Calculated properties

Crystal & Space group & System & Functional & Density of states within about 0.2 eV of the Fermi energy [states/eV per atom] \\
\hline
MoP & P-6m2 & (11-20) surface, 6.4 Å film & GGA-PBEsol & 0.733 \\
SnSb (tin antimonide) & P4/mmm, no. 123 & (100) surface plane, t_film = 12.4 Å & GGA-PBE & 0.659 \\
Cu3Al & Pmmn & - & GGA-PBE & 0.333 \\
NiP2 (nickel diphosphide) & - & slab cut parallel to the (001) plane, ~14 Å thick, outermost P replaced by Se & GGA-PBE & 0.348 \\